[HSE06] triclinic ordered CoPTe0.625Se0.375 (P1): formation energy per atom = -0.4 eV atom⁻¹
[r2SCAN+SOC] monoclinic GeBiGaTe4 (C2/m) (remark: doubtful: it includes the strain energy of another functional's geometry): formation energy per atom = -0.1 eV atom⁻¹
[PBEsol] Cu3AgIn4Te8 (R3m): formation energy per atom = -0.2 eV atom⁻¹
[r2SCAN] tetragonal Mg-Zr compound Mg3Zr4 (I4/mmm): formation energy per atom = 0.0 eV atom⁻¹